DFT results

crystal  space group  case  theory  remark  result
WCoP  Pnma, #62  at 12 GPa  r2SCAN meta-GGA  -  DOS within ~0.4 eV of E<sub>F</sub> 0.538 states/eV per atom
hexagonal NiSe  -  -  rSCAN  -  DOS within ~0.4 eV of E<sub>F</sub> 0.646 states/eV per atom
VOF  Pnma, #62  -  DFT-LDA  -  DOS within ~0.4 eV of E<sub>F</sub> 0.387 states/eV per atom; spin polarization near the Fermi level 93.73 %; maximum local spin moment 1.868 μ_B; relative total energy (R-3 phase taken as zero) -38.85 meV per atom
VSeTe  P-6m2, #187  P-6m2 order with 30% unlike pairs  DFT-LDA  -  DOS within ~0.4 eV of E<sub>F</sub> 0.821 states/eV per atom; spin polarization near the Fermi level -10.06 %; maximum local spin moment 0.433 μ_B
Sn<sub>2</sub>VMoSe<sub>8</sub>  P2/m, #10  -  DFT (PBEsol)  -  DOS within ~0.4 eV of E<sub>F</sub> 0.580 states/eV per atom
Ti<sub>4</sub>CuLiS<sub>8</sub>  F-43m, #216  -  DFT (PBE)  doubtful  DOS within ~0.4 eV of E<sub>F</sub> 0.493 states/eV per atom
VSi<sub>5</sub>C<sub>6</sub>  P-4m2, #115  at 2.5 GPa  DFT (PBEsol)  -  DOS within ~0.4 eV of E<sub>F</sub> 0.193 states/eV per atom
Nb<sub>5</sub>TaAsP<sub>5</sub>  Cm, #8  -  rSCAN  -  DOS within ~0.4 eV of E<sub>F</sub> 0.225 states/eV per atom